First-principles data

With DFT-PBEsol, we obtain for RbKBr2F2 [No. 63] (-1.5% (100) biaxial strain) a lowest ω_opt(Γ) (< 0 if imaginary) of 44.73 cm-1, an ε_∞ (isotropic average) of 2.888 and a long-wavelength index of refraction (isotropic average) of 1.700.

With DFT-HSE06, we obtain for Co3AgC [Pm-3m] (remark: doubtful) a lowest ω_opt(Γ) (< 0 if imaginary) of 145.0 cm-1.